[harmonic transition-state theory on rev-vdW-DF2] RuCl₄* + B* → RuCl₃* + BCl* over Ru(0001) at an B precoverage of 23.6 per nm², 1.02 nm² of surface per periodic cell (remark: this method missed its lab check on clean surfaces' barriers; the surface itself rearranges; a bond is so stretched that an adsorbate may be little more than its pieces; an adsorbed state may be short-lived; the layer has a lower arrangement that the search missed; the barrier may be far too high, as the path may not begin at the reactant's lowest pose; the search may have missed a lower arrangement of the layer; the barrier may be far too high, as the top wasn't joined to the reactant; the barrier may be too low, as DFT didn't follow the whole path; no saddle, as the path falls straight to the products; may be too fast, as any rise to the separated fragments isn't counted): lg(k_f/s⁻¹) at 200 °C, site-normalised, unit coverages = 5.0, lg(k_f/s⁻¹) at 300 °C, site-normalised, unit coverages = 6.5, lg(k_f/s⁻¹) at 400 °C, site-normalised, unit coverages = 7.5
[transition-state theory on rev-vdW-DF2//r2SCAN+rVV10] GaAs (001) (beta2(2x4) reconstruction, otherwise clean), reaction AsH2C(CH3)3(g) + CH3* → AsHC(CH3)3* + CH4(g) (exchange with a surface group; the molecule's H atom bonds to the surface group's C atom, and the rest of the molecule stays on the surface) at a surface Ga atom at the trench's edge, neighbouring As atom carrying H, lateral cell area 2.55 nm² (remark: not checked against measurements): log10 of the surface reaction rate constant in s⁻¹, starting from the adsorbed state, at 400 °C = 2.2, log10 of the surface reaction rate constant in s⁻¹, starting from the adsorbed state, at 550 °C = 4.1, log10 of the surface reaction rate constant in s⁻¹, starting from the adsorbed state, at 700 °C = 5.4
[harmonic transition-state theory on RPBE//rev-vdW-DF2] reaction Sc(Me-amd)Cp2* → ScCp2* + Me-amd* on Al/Sc-terminated Al3Sc(111) precovered with 6.9 H per nm², 2.03 nm² cell, Me-amd: N,N'-dimethylacetamidinate (remark: the search may have missed a lower arrangement of the layer; any barrier to entering the layer is left out; only an estimate, as no saddle converged; may be too fast, as any rise to the separated fragments isn't counted; further bonds break past the saddle): log10 of the reactive sticking coefficient at 300 °C, neglecting site blocking by the layer = -27.9
[r²SCAN] Zn diffusion along the Σ9 (114)[1-10] symmetric tilt grain boundary in bcc Mo (remark: this method missed its lab check): migration energy of the Zn–vacancy pair on Mo sites along [11̄0] = 1.20 eV, migration energy of the Zn–vacancy pair on Mo sites along [221̄] = 1.67 eV, migration activation energy E_m of interstitial(cy) Zn parallel to [11̄0] = 0.97 eV, migration activation energy E_m of interstitial(cy) Zn parallel to [221̄] = 1.92 eV
[HSE06 on r2SCAN geometries] In-Zn-O in the amorphous phase (In:Zn at. ratio 1:1), Zn atom (bonded to 4 O at 1.93 to 2.04 Å), melt-quench model no. 7, without defects (remark: such values missed their lab check; a learned potential made the glass): ⁶⁷Zn quadrupole coupling C_Q (eQV_zz/h) = 11.6 MHz
[harmonic transition-state theory on RPBE//rev-vdW-DF2] reaction Al(dmap)(CH3)2* → Al(CH3)2* + dmap* on Ni(111), dmap: 1-dimethylamino-2-propoxide (remark: only an estimate, as no saddle converged; further bonds break past the saddle): log10 k_b (s⁻¹ per site, unit coverages) at 300 °C = 2.0, log10 of the reaction probability per incident gas molecule at 300 °C = -24.0
[RPBE-D3//r2SCAN+rVV10] SF4 adsorbed on bare monoclinic HfO2(-111), coverage 0.76 per nm², reacted: split into SF3 (on Hf and O) and F (on Hf), 1 S-F bond opened (remark: not checked against measurements; other products may be lower): reaction energy for chemisorption from the gas, with reaction at the surface (negative = exothermic) = -2.17 eV
[rev-vdW-DF2] reaction Ir(EtCp)(CO)2* → Ir(CO)2* + (EtCp)* on Ir(111) (remark: this method missed its lab check; an adsorbate's ring lies on the surface, and has nearly left its metal): activation barrier relative to the adsorbed reactant = 0.39 eV
[LC-ωPBE-D3(BJ)/SMD//B3LYP-D4] HF-mediated In–As bond scission in the InAs model cluster In(OH)₂(H₂O)-AsH₂ in water, 4 additional explicit waters, etchant concentration 1 mol/L, via initial coordination of the entering group to the metal (remark: this method missed its lab check; no saddle was found, so a constrained structure stands in for it; includes the metal's uptake of water; the metal may hold too few waters): Gibbs energy of activation Δ‡G for TS1 measured from the isolated reactants (formation of the In-F bond, 25 °C) = 15.4 kJ mol⁻¹
[ωB97M-V/C-PCM//B3LYP-D4] cleavage of the Y-O bond in Y(OH)₂(H₂O)-OSi(OH)₃ (a model cluster for Y silicate) by aqueous H₃PO₄, 3 additional explicit waters, etchant concentration 1 mol/L, via initial coordination of the entering group to the metal (remark: this method missed its lab check; includes the metal's uptake of water; the metal may hold too few waters; forms with a further bridge, which can be much lower, were left out): ΔG of the product complex vs. separated reactants (25 °C) = -137.1 kJ mol⁻¹
[B2GP-PLYP-D3(BJ)//ωB97X-D3(BJ)] gas-phase dissociative electron attachment e⁻ + SbMe2(NiPr2) → SbMe(NiPr2) + CH3⁻ (remark: not checked against measurements): thermochemical onset at 0 K = 2.44 eV
[r2SCAN with half a core hole] Ga-Zn-O in the amorphous phase (Ga:Zn at. ratio 1:5), O atom (neighbours Ga at 1.81 Å (which has 4 O), Zn at 1.90 Å (4 O), Zn at 1.92 Å (4 O)), non-defective cell, melt-quench realization 6, spectrum broadened by 1 eV, photon energies calibrated using the experimental ZnO peak (remark: such values missed their lab check; a learned potential made the glass): X-ray absorption onset E_onset at the O K edge (0.25 Mb criterion) = 532.48 eV, O K-edge XAS centroid (528–548 eV) = 539.12 eV, E_peak (O K-edge XAS, peak 1 of 2) = 537.5 eV, energy of the 2nd of 2 maxima in the oxygen K-edge X-ray absorption spectrum = 544.8 eV
[B3LYP-D4/C-PCM] cleavage of the Si–Si bond in the Si cluster model SiH₂(SiH₃)-SiH₃ by aqueous HF₂⁻, 2 additional explicit water molecules, 1 M etchant, associative mechanism (remark: this method missed its lab check): Gibbs free energy increase at 25 °C between the two points that define the ωB97M-V barrier = 115.4 kJ mol⁻¹
[HSE] diamond cubic Si [Fd-3m], S on Si's site next to S on Si's site, charge +1, spin 1/2, about D3d symmetry, nucleus: S with 3 Si at 2.29 to 2.30 Å, part of the defect, 2.29 Å from the atom with the most spin, mean of 2 alike (remark: probably depends on the cell's size; sensitive to the k-mesh; the isotropic part lacks core polarization): isotropic hyperfine parameter a for ³³S = 105 MHz, ³³S axial hyperfine coupling constant b (where A∥ = a + 2b) = 0.93 MHz
[r²SCAN] zinc-blende Si₀.₅Ge₀.₅, complex formed by a B atom occupying a Si lattice site and the Si vacancy (B_{Si}–V_{Si}), ordered compound, not a random alloy, M_tot(q = -2) = 1 μB, M_tot(q = -3) = 0 μB (remark: the spin is unsure; the same atoms are lower as another defect; the pair isn't bound at some charges; one charge would lose its carrier to a band; this method missed its lab check): (3−/2−) CTL above the VBM = 0.84 eV, (3−/2−) CTL below the CBM = -0.06 eV
[HSE06 on r2SCAN geometries] MgZnO2 (Pmc21) with Ga on 12.5% of the Mg sites (2.6×10²¹ cm⁻³), ordered alloy, periodic array of neutral dopants, at the undoped r2SCAN lattice, no spin-orbit coupling (remark: not checked against measurements): VBM energy of the doped crystal relative to the pristine VBM, after alignment at the host cores = -0.095 eV, Bloch character retained by the valence band edge = 97 %, Ga share of the VB edge = 0.5 %, conduction-band shift ΔE_c relative to the undoped crystal, aligned at the host cores = -0.548 eV, conduction-band-edge spectral weight after doping = 96 %, Ga character at the bottom of the conduction band = 6.3 %
[HSE06-D3(BJ)//r2SCAN+rVV10] α-cristobalite SiO₂(101) with a single-silanol surface concentration of 4.9 × 10¹⁴ cm⁻², reaction Ge-O-H* + AlMe3 → Ge-O-AlMe2* + CH4 (next cycle's ligand exchange; following O-H* + GeCl4 → O-GeCl3* + HCl and then O-GeCl3* + H2O → O-GeCl2(OH)* + HCl and then O-GeCl2(OH)* + H2O → O-GeCl(OH)2* + HCl and then O-GeCl(OH)2* + H2O → O-Ge(OH)3* + HCl; the grafted Ge is bonded to one O of the surface), calculated in a cell of 1.63 square nanometers (remark: not checked against measurements): binding energy of the reactant to the surface (negative if bound) = -1.18 eV, reaction energy with reactants and products at infinite separation = -1.96 eV, ΔE_rxn (separated reactants → separated products, best site found) = -2.54 eV, energy of the adsorbed products relative to the separated reactants, prior to desorption = -2.25 eV, volatile by-product desorption energy = 0.29 eV
[LAK on r2SCAN geometries] amorphous In-Zn oxide (In:Zn = 2:1), O atom (bonded to 3 In; 2.80 Å from the defect) at an O vacancy holding one H (charge +1; as H on metal; the missing O was bonded to 2 In and 2 Zn; nearest metals Zn at 2.2 Å, Zn at 2.3 Å, In at 2.3 Å, In at 2.6 Å and In at 3.0 Å) (remark: such values missed their lab check; a learned potential made the glass): oxygen-17 quadrupolar coupling C_Q = 5.12 MHz
[HSE06 on r2SCAN geometries] In-Ga-O in the amorphous phase (In:Ga at. ratio 1:5), O atom (bonded to 3 Ga at 1.81 to 1.91 Å), melt-quench model no. 6, without defects (remark: such values missed their lab check; a learned potential made the glass): oxygen-17 quadrupolar coupling C_Q = 5.17 MHz
[r2SCAN+rVV10//rev-vdW-DF2] C₂H₄* on Si-terminated HfSi(210) (cell axes b < c < a) (remark: the same calculation in rev-vdW-DF2 missed its lab check on binding energies): harmonic-oscillator adsorption free energy at 10 Pa, 200 °C = 0.23 eV, harmonic-oscillator adsorption free energy at 10 Pa, 300 °C = 0.44 eV, harmonic-oscillator adsorption free energy at 10 Pa, 400 °C = 0.66 eV
[TASK] H_i near the HfO₂/GaAs(110) interface, 1.7 Å into the amorphous HfO2 from interface 2, the lower (110) face of GaAs against HfO2, bonded to 1 O at charge +1, bonded to 1 Ga + 1 Hf at charge -1 (remark: one site in one model; its depth differs with its charge; the same calculation in HSE06 missed its lab check): energy of the +1/-1 transition level relative to the valence-band edge of GaAs = 0.68 eV
[r²SCAN] cubic ordered Ga₀.₂₅Al₀.₇₅P [P4̄3m], Ni atom occupying an Al lattice site (Ni_{Al}), chemically ordered alloy (remark: this charge state isn't settled): Bader charge of the Ni atom in charge state +1 = 0.38 e
[GGA-PBEsol] β-Si₃N₄(0001) with NH₂ and NH coverages of 6.0 and 6.0 nm⁻², band of the symmetric N-H stretch of weakly hydrogen-bonded NH2 bonded to Si (one mode per cell) at the reacting site after the step N-H* + Hf(NMe2)4 → N-Hf(NMe2)3* + HNMe2, cell covering 1.5 square nanometres (remark: not checked against measurements; the product may have lower forms; rough, from few k-points): integrated IR absorption intensity per cell, summed over both in-plane polarisations = 200 km/mol
[RPBE] Mo monomer on a monolayer of Ru strained pseudomorphically to Pt(111) (remark: the same calculation in r2SCAN+rVV10 missed its lab check on metal adatoms; the added element's arrangement is assumed): E_b of the adatom relative to the free atom (negative = bound) = -5.721 eV
[HSE06 on r2SCAN geometries] Ga-Zn-O in the amorphous phase (Ga:Zn at. ratio 2:1), O atom (bonded to 2 Ga and 1 Zn; 2.78 Å from the defect) at an O vacancy (charge 0; the missing O was bonded to 2 Ga and 1 Zn; nearest metals Ga at 1.5 Å, Ga at 1.6 Å, Zn at 3.3 Å, Ga at 3.3 Å and Ga at 3.5 Å) (remark: such values missed their lab check; a learned potential made the glass): oxygen-17 quadrupolar coupling C_Q = 5.66 MHz
[B3LYP-D4/C-PCM] transition state in the aqueous oxidation of the Si-B bond of SiH2(OH)-BH3⁻ (a cluster model of boron-doped silicon) by peracetic acid with HF, 3 further explicit waters, etchant at 1 mol/L, its parts already together, one-step oxidation; at this point: Si-O forms, B-O forms, Si-B breaks and O-O breaks: Si-B bond distance (bond to the leaving group) = 2.044 Å, abs(ν_imag) = 585 cm⁻¹, Si-O distance (forming bond) = 2.382 Å, angle between the forming bond and the leaving-group bond = 72 degrees
[HSE] MgAl₂O₄ spinel, Pb atom occupying an Al lattice site (Pb_{Al}) (remark: spin-orbit coupling matters here, and is left out; a charge may not be stable; the host's gap may be too narrow; this method missed its lab check): (2−/−) CTL above the VBM = 7.12 eV, (2−/−) CTL below the CBM = 0.06 eV
[RPBE] tetragonal WSi₂ [I4/mmm], C11b crystal, stretched in the [111] direction, cell otherwise free to relax (remark: the same calculation in r2SCAN missed its lab check; in r2SCAN an instability sets in before the peak): ideal tensile strength (ITS, first local maximum in true stress) = 36.9 GPa
[rev-vdW-DF2//r2SCAN+rVV10] atomic N adsorbed on bare zinc-blende ZnS(110), 0.82 adsorbates per nm² (remark: the same calculation in r2SCAN+rVV10 missed its lab check; a bond of the surface opens): adsorption energy (negative if bound) = -2.52 eV, adsorption energy with respect to 1/2 N₂(g) = 2.64 eV
[LAK on r2SCAN geometries] amorphous In-Zn oxide (In:Zn = 1:5), O atom (bonded to 2 In and 2 Zn; 3.92 Å from the defect) at interstitial H (charge +1; as a hydroxyl; nearest metals Zn at 2.3 Å, Zn at 2.4 Å, In at 2.5 Å, In at 2.7 Å and Zn at 2.9 Å) (remark: such values missed their lab check; a learned potential made the glass): oxygen-17 quadrupolar coupling C_Q = -1.64 MHz
[r2SCAN+rVV10//rev-vdW-DF2] atomic N adlayer on Si/Ti-terminated Ti₅Si₃(0001), 1.44 nm² of surface per periodic cell (remark: not checked against measurements; the surface itself rearranges; run without spin, with rev-vdW-DF2's change with spin added): mean formation energy per adsorbate at 8.3 per nm², against N₂(g) = -2.22 eV, mean formation energy per adsorbate at 18.8 per nm², against N₂(g) = -1.63 eV
[HSE06//r2SCAN+rVV10] fluorinated anatase TiO2(101), with 5.2 terminal F and 5.2 bridging F per nm², after adsorbing 3.4 HF per nm², reaction HF(g) → HF(surface, split or whole), 1.16 nm² cell (remark: not checked against measurements; a rebuilt layer, which a real surface needn't reach): mean reaction energy between zero coverage and this coverage = -0.63 eV, average reaction energy from 1.7 per nm² to this coverage = -0.80 eV